Simulation summary

Compound	Symmetry	System	Method	Remark	Result
ordered PbS₀.₄Se₀.₂Te₀.₄	C2/m	(0 1 0) slab, 8.7 Å film	HISS	-	theoretical direct gap Eg,dir 1.823 eV
Zr₂Si	I4/mcm	titanium-on-zirconium substitution, 1 in 16	mBEEF	doubtful: it includes the strain energy of another functional's geometry	substitution energy E_sub 0.44 eV
Zr₅RhZn₄	P4/mmm	-	DFT-r2SCAN	-	near-Fermi-level density of states (DOS, window half-width ≈ 0.2 eV) 0.475 states/eV per atom
KNa₂P	Pmmn	-	DFT-PBEsol	-	theoretical direct gap Eg,dir 0.292 eV